Within PBEsol, a (1 0 0)-oriented MgScHf surface (P4/nmm, tetragonal) (t_film = 11.1 Å) is found to have a calculated band-gap energy of 0.0 eV.
Y2Rh5P2 (P4/mmm, tetragonal) was studied in MVS, where its density of states within about 0.4 eV of the Fermi energy equals 0.482 states/eV per atom.
Within MACE-MPA-0 (machine-learned potential), the neutral germanium vacancy (V_Ge) (next to 3 Pd) in La2PdCuGe2 (P-6m2, hexagonal) (vs. pure elements, 24 atoms/cell) (remark: doubtful: the cell's symmetry or starting geometry may have kept it from a lower structure) is found to have a defect formation enthalpy ΔHf of 2.5 eV.
Within r2SCAN, the neutral tungsten vacancy (V_W) (site 1 of 2) in W2Ru3Co3 (P-6m2, hexagonal) (vs. pure elements, 24 atoms/cell) is found to have a defect formation enthalpy ΔHf of 2.5 eV.
a (1 1 0)-oriented HfTa4Nb5 surface (P4/mmm, tetragonal) (t_film = 9.3 Å) was studied in r2SCAN (remark: doubtful), where its density of states within about 0.2 eV of the Fermi energy equals 1.397 states/eV per atom.
Within rVV10+U+SOC, the (001) surface of Cd2CuP2O8 (P-1) (6.5 Å film) is found to have a valence band maximum below the vacuum level of 7.1 eV.
BiSbSSeTe (Pm, monoclinic) was studied in r2SCAN+D3(BJ), where its average electron effective mass equals 0.17 m₀.
a (0 1 0)-oriented LaO2 surface (C2/m, monoclinic) (t_film = 10.2 Å) was studied in HSE06, where its mean NN distance equals 2.028 Å, its vertical distance between the film's topmost and bottommost nuclei equals 8.107 Å and its shortest interatomic contact equals 1.457 Å.
Within PBEsol, a (100)-oriented slab of CaRuSn (about 9 Å thick, orientation given in the ordered crystal's axes, with strontium in place of the outermost calcium) is found to have a vacuum work function of 3.3 eV.
Within PBEsol, MgZn2InGaO6 (Pm) is found to have a ΔHf of -1.8 eV per atom.
HfNbCrN3 (C2/m, monoclinic) was studied in PBEsol (remark: not the ground state), where its unit cell dimension a equals 5.362 Å, its lattice parameter b equals 9.135 Å, its unit-cell edge length c equals 5.331 Å, its crystallographic density Dx equals 9.859 g/cm3, its mean NN distance equals 2.117 Å and its cell angle beta (conventional cell) equals 109.5 deg.
a (11-20)-oriented AuInSb surface (P3m1, trigonal) (t_film = 12.2 Å) was studied in r2SCAN, where its mean NN distance equals 2.760 Å, its vertical distance between the film's topmost and bottommost nuclei equals 10.32 Å and its shortest interatomic contact equals 2.717 Å.
Within TM, the neutral oxygen vacancy (V_O) (next to 1 Mo) in MoO3 (Pnna, orthorhombic) (32-atom supercell, Mo-rich conditions) (remark: doubtful: it includes the strain energy of another functional's geometry) is found to have a defect formation enthalpy ΔHf of 1.3 eV.
A sheet of PtSSe (Cm) (2 layers) was studied in optB88-vdW (remark: doubtful), where its valence band maximum below the vacuum level equals 5.2 eV.
Au12InSb3 (Fmm2, orthorhombic) was studied in HSE06, where its density of states within about 0.4 eV of the Fermi energy equals 0.251 states/eV per atom.
A (100) film of BaCoNiP2 (about 8 Å thick) was studied in r2SCAN (remark: doubtful), where its density of states within about 0.2 eV of the Fermi energy equals 0.564 states/eV per atom.
Neutral antisite arsenic on the aluminum sublattice (As_Al) (site 2 of 2) in InAl2BAs4 (R3m, rhombohedral) (32-site supercell) was studied in PBEsol, where its net spin magnetisation per cell equals 0.053 μB and its highest spin moment of any atom equals 0.007 μB.
Within mBEEF, PtPd3 (P-6m2, hexagonal) is found to have a density of states within about 0.4 eV of the Fermi energy of 1.649 states/eV per atom.
Ti7VMo4Co4 (Amm2) (middle pair) was studied in PET-OMAD-S (machine-learned potential), where its defect pairing energy (negative when pairing is favourable) equals 0.019 eV.
Within MACE-MPA-0 (machine-learned potential), Cu2GeO3 (Cc) is found to have a minimum optical phonon frequency ω_min at the Γ point (imaginary modes negative) of 49.33 cm^-1.
The neutral gold vacancy (V_Au) in K2AuAgO4 (Amm2, orthorhombic) (vs. pure elements, 32 atoms/cell) was studied in SevenNet-l3i5 (machine-learned potential), where its defect formation enthalpy ΔHf equals 3.4 eV.
Within r2SCAN+SOC, antimony incorporated on the tantalum sublattice (Sb_Ta) in LaTa4O12 (Im-3m, cubic) (1 out of 8) is found to have a density of states within about 0.4 eV of the Fermi energy of 0.374 states/eV per atom.
ZrNb2Mo (P4/mmm) was studied in MACE-MPA-0 (machine-learned potential), where its G_Hill equals 27.27 GPa, its Hill-averaged Young's modulus equals 77.43 GPa, its C11 equals 259.8 GPa, its C12 equals 88.05 GPa, its C13 equals 119.4 GPa and its C33 equals 276.9 GPa.
Within HSE06, Li2SnS2Se (Cmc21, orthorhombic) is found to have a calculated band-gap energy of 3.2 eV.
Within PBEsol, a (10-11)-oriented Ag4In surface (R-3m, rhombohedral) (t_film = 7.7 Å) is found to have a vacuum work function of 4.1 eV.
Within r2SCAN+rVV10, Ti3Pd2 (P4/mmm, tetragonal) (remark: doubtful: it includes the strain energy of another functional's geometry) is found to have a ΔHf of -0.4 eV per atom.
Within LAK, Mg2Cd2Hg4Te3Se5 (I4mm) is found to have a density of states within about 0.4 eV of the Fermi energy of 0.357 states/eV per atom.
Within CHGNet 0.3.0 (machine-learned potential), Y9Sn3PTe5 (C2, monoclinic) (closely spaced dopants) is found to have a defect pairing energy (negative when pairing is favourable) of 0.009 eV.
a (10-10)-oriented MgNi2In surface (P63/mmc, hexagonal) (t_film = 3.7 Å) was studied in PBEsol, where its surface energy per unit area equals 1.7 J/m².
Within HSE06+D3, a sheet of HfSnSe4 (P21/m) (1 layer) is found to have a calculated lowest direct bandgap of 1.793 eV.
Within PBEsol, the (101) surface of Pr2BiO2 (I4/mmm) (11.3 Å film) is found to have a mean NN distance of 2.449 Å, a vertical distance between the film's topmost and bottommost nuclei of 9.919 Å and a shortest interatomic contact of 2.180 Å.
Within HSE06, the neutral titanium vacancy (V_Ti) in TiNbSi4 (C2/m, monoclinic) (vs. pure elements, 36 atoms/cell) (remark: doubtful: it includes the strain energy of another functional's geometry) is found to have a defect formation enthalpy ΔHf of 2.2 eV.